Formula  Space group  System  Functional  Remark  Result
NpPd2Ge2(100) surface  I4/mmm  film 6.2 angstroms in thickness  DFT (PBEsol)  -  N(E) within ~0.2 eV of EF 1.839 states/eV per atom; spin polarization near EF 67.89 %
RhPtGe2(010) surface  Pmn2_1  film 16.6 angstroms in thickness  DFT (PBEsol)  -  N(E) within ~0.2 eV of EF 0.424 states/eV per atom
ErCo2Si2  I4/mmm  (100) surface, 3.8 Å film  r2SCAN meta-GGA  -  N(E) within ~0.2 eV of EF 0.951 states/eV per atom; spin polarization near EF -35.38 %; maximum atom-resolved spin moment 2.737 μB
MgLaAg2  P6_3/mmc  -  HSE06 hybrid DFT  -  N(E) within ~0.2 eV of EF 0.663 states/eV per atom
Fe2Co2Ge  -  (0001) film, about 12 Å thick (on the ordered crystal's own axes), with Mn for the outermost Fe  DFT (PBEsol)  -  N(E) within ~0.2 eV of EF 0.702 states/eV per atom; spin polarization near EF -12.35 %; maximum atom-resolved spin moment 3.543 μB
Ni4ZnO5  -  (001) film, about 7 Å thick ({110} on the underlying cubic axes), with Mn for the outermost Ni  DFT (PBEsol)  -  N(E) within ~0.2 eV of EF 0.368 states/eV per atom; spin polarization near EF 28.55 %; maximum atom-resolved spin moment 3.993 μB
RhPd4Ni4(110) surface  I4/mmm  film 16.8 angstroms in thickness  DFT (PBEsol)  -  N(E) within ~0.2 eV of EF 1.443 states/eV per atom; spin polarization near EF -58.29 %; maximum atom-resolved spin moment 0.949 μB
Sc3ZnAl2(110) surface  P4/mmm  film 4.6 angstroms in thickness  r2SCAN meta-GGA  -  N(E) within ~0.2 eV of EF 0.894 states/eV per atom
BaNi2Ga2  I4/mmm  (100) surface, 4.2 Å film  r2SCAN meta-GGA  doubtful  N(E) within ~0.2 eV of EF 0.687 states/eV per atom
FeCoPt  I4mm  (100) surface, 5.3 Å film  DFT (PBEsol)  -  N(E) within ~0.2 eV of EF 0.891 states/eV per atom; spin polarization near EF -60.75 %; maximum atom-resolved spin moment 2.942 μB
Pt2Au  -  (0001) film, about 14 Å thick ({111} on the underlying cubic axes), with Pd for the outermost Pt  DFT (PBEsol)  -  N(E) within ~0.2 eV of EF 1.048 states/eV per atom
MgPd5Ag4(101) surface  P4/mmm  film 6.2 angstroms in thickness  DFT (PBEsol)  -  N(E) within ~0.2 eV of EF 0.501 states/eV per atom
YCo2In  Pmma  (001) surface, 7.1 Å film  HSE06 hybrid DFT  -  N(E) within ~0.2 eV of EF 0.396 states/eV per atom; spin polarization near EF 1.94 %; maximum atom-resolved spin moment 2.066 μB
CdSn3Te4(110) surface  P4/mmm  film 9.3 angstroms in thickness  DFT (PBEsol)  -  N(E) within ~0.2 eV of EF 0.098 states/eV per atom
InAlBSb3(010) surface  Imm2  film 6.2 angstroms in thickness  r2SCAN+D3(BJ)  -  N(E) within ~0.2 eV of EF 0.190 states/eV per atom
Mg5NiZn4(110) surface  P4/mmm  film 9.0 angstroms in thickness  DFT-LDA  -  N(E) within ~0.2 eV of EF 0.392 states/eV per atom
Pt7Ag5(001) surface  C2/m  film 6.9 angstroms in thickness  r2SCAN meta-GGA  -  N(E) within ~0.2 eV of EF 0.723 states/eV per atom
AuCu3In(100) surface  Imma  film 8.2 angstroms in thickness  HSE06 hybrid DFT  -  N(E) within ~0.2 eV of EF 0.257 states/eV per atom
Zr3Ir2PdAl3  P-62m  (10-10) surface, 18.5 Å film  HSE06 hybrid DFT  -  N(E) within ~0.2 eV of EF 0.442 states/eV per atom
YZn2Ge2(001) surface  Cmcm  film 4.0 angstroms in thickness  mBEEF  doubtful  N(E) within ~0.2 eV of EF 0.336 states/eV per atom
V3Mo(001) surface  Cmcm  film 6.4 angstroms in thickness  r2SCAN meta-GGA  -  N(E) within ~0.2 eV of EF 1.193 states/eV per atom
BaScAu(100) surface  P4/nmm  film 14.5 angstroms in thickness  rev-vdW-DF2  -  N(E) within ~0.2 eV of EF 1.469 states/eV per atom
filled β-Mn-type Mo3Pd2N(001) surface  -  film 6.8 angstroms in thickness  HSE06 hybrid DFT  -  N(E) within ~0.2 eV of EF 0.501 states/eV per atom
Ca2C2At(010) surface  C2/c  film 8.5 angstroms in thickness  DFT (PBEsol)  -  N(E) within ~0.2 eV of EF 0.341 states/eV per atom